Ba2LuScH2O4 [I4/mmm, no. 139] was studied in r2SCAN, where its density ρ equals 6.34 g/cm³, its formation energy with respect to competing phases equals 70 meV/atom and its E_coh per atom equals 5.51 eV per atom. Within r2SCAN, hafnium carbodiimide [C2/c, no. 15] is found to have a density ρ of 3.76 g/cm³, a formation energy with respect to competing phases of 44 meV/atom and an E_coh per atom of 6.44 eV per atom. Ta9S5 [Aem2, no. 39] was studied in r2SCAN, where its density ρ equals 11.80 g/cm³, its formation energy with respect to competing phases equals 29 meV/atom, its E_coh per atom equals 6.93 eV per atom and its density of states at the Fermi energy equals 0.21 per eV per atom. Within r2SCAN, Cs8(NO2)(N3)7 [P42cm, no. 101] is found to have a density ρ of 3.37 g/cm³, a formation energy with respect to competing phases of 21 meV/atom and an E_coh per atom of 3.93 eV per atom. CsCo3O6 [Cmcm, no. 63] was studied in r2SCAN, where its density ρ equals 4.71 g/cm³, its formation energy with respect to competing phases equals -16 meV/atom and its E_coh per atom equals 4.57 eV per atom. Within r2SCAN, Ir3Sn2Bi2 [P-3m1, no. 164] is found to have a density ρ of 13.00 g/cm³, a formation energy with respect to competing phases of 91 meV/atom, an E_coh per atom of 4.68 eV per atom and a density of states at the Fermi energy of 0.57 per eV per atom. CsBaRu4As4 [P4/mmm] was studied in r2SCAN, where its density ρ equals 7.02 g/cm³, its E_coh per atom equals 4.60 eV per atom and its density of states at the Fermi energy equals 0.395 per eV per atom. Within PBEsol, Ti2Al5Ge [Cmmm, no. 65] is found to have a density ρ of 4.08 g/cm³, a formation energy with respect to competing phases of -7 meV/atom and a density of states at the Fermi energy of 0.28 per eV per atom. Within r2SCAN, SrScS2 [R-3m, no. 166] is found to have a density ρ of 3.75 g/cm³, a formation energy with respect to competing phases of 89 meV/atom, an E_coh per atom of 5.14 eV per atom and a density of states at the Fermi energy of 0.45 per eV per atom. SrSi4O9 [Ama2, no. 40] was studied in r2SCAN, where its density ρ equals 2.90 g/cm³, its formation energy with respect to competing phases equals 43 meV/atom and its E_coh per atom equals 6.36 eV per atom. PtSnO4 [Pnma, no. 62] was studied in r2SCAN+rVV10, where its density ρ equals 8.93 g/cm³, its formation energy with respect to competing phases equals 39 meV/atom and its E_coh per atom equals 4.77 eV per atom. Ni2As [P4/nmm, no. 129] was studied in r2SCAN, where its density ρ equals 8.61 g/cm³, its formation energy with respect to competing phases equals 43 meV/atom, its E_coh per atom equals 4.27 eV per atom and its density of states at the Fermi energy equals 0.90 per eV per atom. Within r2SCAN, MgPtO2(OH)2 [C2/c] is found to have a density ρ of 6.19 g/cm³, a formation energy with respect to competing phases of -44 meV/atom and an E_coh per atom of 4.38 eV per atom. Within r2SCAN, ScTiAl4 [F-43m] is found to have a density ρ of 3.27 g/cm³, a formation energy with respect to competing phases of 53 meV/atom, an E_coh per atom of 4.29 eV per atom and a density of states at the Fermi energy of 0.42 per eV per atom. Within r2SCAN+rVV10, Cs2LaNdSe4 [P2/m] is found to have a density ρ of 5.14 g/cm³ and a formation energy with respect to competing phases of 2 meV/atom. V5O12 [P21/c, no. 14] was studied in r2SCAN+U, where its density ρ equals 2.97 g/cm³ and its formation energy with respect to competing phases equals 28 meV/atom. aluminum tetraoxycarbide [I-4, no. 82] was studied in r2SCAN, where its density ρ equals 2.91 g/cm³ and its E_coh per atom equals 6.14 eV per atom. Within r2SCAN, Li4Sr2YAlSiN6 [Cm, no. 8] is found to have a density ρ of 3.73 g/cm³, a formation energy with respect to competing phases of 66 meV/atom and an E_coh per atom of 4.52 eV per atom. Sc3FeCo8 [R3m, no. 160] was studied in r2SCAN, where its density ρ equals 6.97 g/cm³, its formation energy with respect to competing phases equals 40 meV/atom, its E_coh per atom equals 4.75 eV per atom and its density of states at the Fermi energy equals 0.99 per eV per atom. LuBiSc2(BO3)4 [P1, no. 1] was studied in r2SCAN, where its density ρ equals 5.20 g/cm³, its formation energy with respect to competing phases equals 14 meV/atom and its E_coh per atom equals 6.63 eV per atom. Within r2SCAN, GdMgBO4 [P21/c, no. 14] is found to have a density ρ of 5.45 g/cm³ and an E_coh per atom of 6.44 eV per atom. Ca2CrN3 [C2/c] was studied in r2SCAN, where its density ρ equals 3.55 g/cm³, its formation energy with respect to competing phases equals 39 meV/atom and its E_coh per atom equals 4.79 eV per atom. Zn27Se26 [F-43m, no. 216] was studied in r2SCAN, where its density ρ equals 5.27 g/cm³, its formation energy with respect to competing phases equals 46 meV/atom and its E_coh per atom equals 2.78 eV per atom. tetragonal LiYO2 was studied in r2SCAN, where its density ρ equals 4.16 g/cm³, its formation energy with respect to competing phases equals 32 meV/atom and its E_coh per atom equals 5.99 eV per atom. In the lab, LiYO2 (phase not stated) shows a density of 4.12 g/cm³.